Computed values

At the SevenNet-l3i5 (machine-learned potential) level, TiCu2 [Cmcm] shows an energy relative to the P6/mmm structure of -9.94 meV/atom.